Calculated properties

compound	space group	case	observed	theory	remark	formation energy E_f [eV]
tetragonal NiRu2W	#123	neutral Ni_W center, vs. pure elements, 32 atoms/cell	-	r²SCAN+rVV10	-	1.3
hcp Rh	-	neutral v_Rh center, vs. pure elements, 36 atoms/cell	Rh (Fm-3m): vacancy formation energy = 1.71 eV	r²SCAN	doubtful: it includes the strain energy of another functional's geometry	1.4